Computed values

[HISS] an O vacancy near the interface of HfO2/SiO2 on Si0.5Ge0.5(001) strained to Si, 0.3 Å into the Si0.5Ge0.5 from interface 1, the upper (001) face of Si0.5Ge0.5 against SiO2, total charge 0, reaction: Si-Si + H2O → Si-OH + H-Si (remark: one path at one site in one model; not checked against measurements): energy of the transition state relative to the neutral site alone and H2O in the gas = 1.95 eV, energy of the final state relative to the neutral site alone and H2O in the gas = 0.11 eV